Computed values

Crystal & Symmetry & Case & Theory & Remark & Result \\
\hline
amorphous In-Ga-Zn oxide (In:Ga:Zn = 3:1:2) & - & O atom (bonded to 1 In, 1 Ga and 2 Zn; 2.41 Å from the defect) at interstitial H (charge -1; as H on metal; nearest metals Ga at 1.7 Å, In at 1.9 Å, Zn at 2.2 Å, Ga at 3.0 Å and In at 3.4 Å) & r²SCAN & not checked against measurements; a learned potential made the glass; the structure isn't a minimum in HSE06; usually not the lowest form at this charge; without the cell's charged background, about 0.2 eV higher per unit of positive charge; with the core hole its sign may differ & initial-state O 1s binding-energy shift (relative to its element's mean in the defect-free film) 0.39 eV; initial-state O 1s binding-energy shift (relative to the same atom without the defect) -0.12 eV \\
an adlayer of CHC on Co/Si-terminated CoSi(100) & - & 1.17 nm² cell & rev-vdW-DF2 & - & work function (0.9 per nm²) 4.68 eV; mean Bader charge per adsorbate (0.9 per nm²) -0.98 e; work function (1.7 per nm²) 4.72 eV; mean Bader charge per adsorbate (1.7 per nm²) -1.71 e; work function (2.6 per nm²) 4.66 eV; mean Bader charge per adsorbate (2.6 per nm²) -1.19 e \\
Sc substituting for Al at the asymmetric 35.4° grain boundary (1 -4 1)/(-11 -4 5) (Σ27) in L12 Al3Sc & - & lowest arrangement found, 0.94 antisite atoms per nm² & PBEsol + Landauer transport & the same calculation in r2SCAN missed its lab check on pure metals' clean boundaries; includes any change in the boundary's own structure & specific resistance added to the clean boundary's 0.029 fΩ m² \\
3C-silicon carbide & F-43m & K_Si center & r²SCAN & - & distance from the K atom to its nearest neighbour, C (charge -1) 2.28 Å; displacement of the K atom from the lattice site (charge -1) 0.22 Å \\